When MgBe3O4 in Pca21 is calculated with HSE06, the formation energy is -2.8 eV per atom.

We ran r²SCAN+U on cubic lithium manganate(V) in P$\bar{4}$3m, no. 215 and found that its formation energy is -2.0 eV per atom.

We ran r²SCAN+rVV10 on NiRuTaTe2 in Pnma and found that its formation energy is -0.3 eV per atom.

We ran r2SCAN on trigonal SrZn$_2$MoN$_4$ in P3$_1$21, no. 152 and found that its formation energy is -0.6 eV per atom.

We ran r2SCAN on CuBO3 in R-3c and found that its formation energy is -1.5 eV per atom.

We ran HSE06 on rutile-type zirconium dioxide in P4$_2$/mnm, no. 136 and found that its formation energy is -3.5 eV per atom. Measurements on ZrO2 (baddeleyite, P21/c) find a formation enthalpy of -1100.6 kJ/mol.

When monoclinic Rb$_{12}$GaGe$_4$NbS$_{18}$ in Cm, no. 8 is calculated with r²SCAN+rVV10, the formation energy is -1.2 eV per atom.

We ran r2SCAN on monoclinic trivanadium heptoxide in C2/c, no. 15 and found that its formation energy is -2.5 eV per atom.

When BaCaPtAs2 in P21 is calculated with r2SCAN, the formation energy is -1.1 eV per atom.

When monoclinic Pt$_2$Se in P2$_1$/m, no. 11 is calculated with r²SCAN+rVV10, the formation energy is 0.0 eV per atom.

We ran SCAN on orthorhombic Hf$_3$AlN in Cmcm, no. 63 and found that its formation energy is -1.0 eV per atom.

We ran r²SCAN+rVV10 on PNTe in P-62m and found that its formation energy is 0.0 eV per atom.

We ran r2SCAN on rhombohedral Nb$_2$Cu$_2$Be$_{15}$ in R$\bar{3}$m, no. 166 and found that its formation energy is -0.2 eV per atom.

We ran r²SCAN+U+rVV10 on WOCl3 in P-421m and found that its formation energy is -1.3 eV per atom. Experimentally, WOCl3 (phase not stated) has a formation enthalpy of -694.1 kJ/mol (single crystal).

We ran r²SCAN+rVV10 on trigonal Ni$_3$P$_2$ in P$\bar{3}$m1, no. 164 (ISPIN = 1) and found that its formation energy is -0.4 eV per atom.

When triclinic GaCrGeS$_5$ in P1, no. 1 is calculated with r²SCAN+rVV10, the formation energy is -0.7 eV per atom.

We ran r2SCAN on tetragonal Ba$_3$Ni$_2$O$_6$ in I4/mmm, no. 139 and found that its formation energy is -2.0 eV per atom.

When trigonal Sr$_4$TaP in P$\bar{3}$m1, no. 164 is calculated with r2SCAN, the formation energy is -0.5 eV per atom.

We ran r²SCAN0 on orthorhombic KNdF$_4$ in Pnma, no. 62 and found that its formation energy is -4.1 eV per atom.

We ran r2SCAN on rhombohedral CoNi$_6$Ga in R$\bar{3}$m, no. 166 and found that its formation energy is -0.1 eV per atom.

We ran r²SCAN+U on Sc2GaTiO5 in C2/m and found that its formation energy is -3.2 eV per atom.

When IrHfBa2O6 in R-3m is calculated with r2SCAN, the formation energy is -2.8 eV per atom.

We ran r²SCAN+rVV10 on orthorhombic Zr$_5$Bi$_2$As in Pnma, no. 62 (ISPIN = 1) and found that its formation energy is -0.7 eV per atom.

We ran r²SCAN+U+rVV10 on triclinic AgFeO(SeO$_3$) in P$\bar{1}$, no. 2 and found that its formation energy is -1.0 eV per atom.

We ran r2SCAN on hexagonal LaSc$_3$Si$_3$ in P6$_3$/mmc, no. 194 and found that its formation energy is -0.6 eV per atom.

When rhombohedral HfTa$_2$W$_3$ in R3m, no. 160 is calculated with r2SCAN, the formation energy is -0.1 eV per atom.

When InBaLiP2 in P21/c is calculated with HSEsol, the formation energy is -0.9 eV per atom.

We ran r²SCAN+rVV10 on trigonal Cr$_2$WSe$_5$ in P312, no. 149 and found that its formation energy is -0.7 eV per atom.

We ran r2SCAN on orthorhombic Li$_6$TiSi in Pmmn, no. 59 and found that its formation energy is -0.2 eV per atom.

We ran r2SCAN on tetragonal Mn$_2$GaGe in I4/mmm, no. 139 and found that its formation energy is -0.1 eV per atom.

We ran r²SCAN+U on monoclinic NiIn$_2$O$_5$ in C2/m, no. 12 and found that its formation energy is -1.5 eV per atom.

We ran r²SCAN+rVV10 on triclinic LaVS$_4$ in P$\bar{1}$, no. 2 and found that its formation energy is -1.5 eV per atom.